At the HISS level, O on C's site with added H near the interface of nitrided SiO2 on the polar faces of 4H-SiC (d = 0.9 Å into 4H-SiC, interface 1, 4H-SiC (0001) (Si face)/nitrided SiO$_{2}$) (remark: one site in one model; not checked against measurements) shows a detachment energy of hydrogen as a free atom, with the charge state staying at +2 of 1.45 eV, a detachment energy of hydrogen as a free atom, with the charge state staying at +1 of 2.78 eV, a detachment energy of hydrogen as a free atom, with the charge state staying at 0 of 2.12 eV, an energy required to remove the bound H as a free atom when the Fermi level lies at the 4H-SiC valence band maximum (VBM) of 2.60 eV, a hydrogen binding energy referenced to the isolated atom (Fermi energy at the center of the 4H-SiC bandgap, positive if favorable) of 2.45 eV and a H removal energy referenced to the free atom at E$_{F}$ = E$_{v}$ + E$_{g}$ of 4H-SiC (positive if bound) of 2.63 eV.

According to HSE, a Si vacancy with added H near the interface of Si3N4 on Si(001) (3.8 Å into the Si from interface 1) (remark: one site in one model; includes a wider rearrangement of the stack; the passivant doesn't stay bonded at the defect; its rebonding leaves an atom further out short of a bond; not checked against measurements) has a detachment energy of hydrogen as a free atom, with the charge state staying at +2 of 2.63 eV.